DFT results

Within r2SCAN+D3(BJ), Pt₃S₃Te₂Se (Cm) is found to have a bulk elastic modulus of 50 GPa. CaRu₂GeAs (I4mm) was studied in SevenNet-l3i5 (machine-learned potential), where its bulk elastic modulus equals 103 GPa. La2Rh3CuGa4 (P-4m2) was studied in PBEsol, where its bulk elastic modulus equals 119 GPa. Within PET-OMAD-S+D3(BJ) (machine-learned potential), GaAl₃BAs₅ (R3m) is found to have a bulk elastic modulus of 80 GPa. SrCaZrPbO6 (R3) was studied in PBEsol, where its bulk elastic modulus equals 133 GPa. MgCd₂HgTe₄ (R3m) was studied in PET-OMat-S (machine-learned potential), where its bulk elastic modulus equals 34 GPa. HgBi2 (P-3m1) was studied in PBEsol (remark: doubtful: it relaxed to a cell whose proportions differ from the given one's by over 8%), where its bulk elastic modulus equals 30 GPa. Ta8Au (I4/mmm) was studied in PBEsol, where its bulk elastic modulus equals 212 GPa.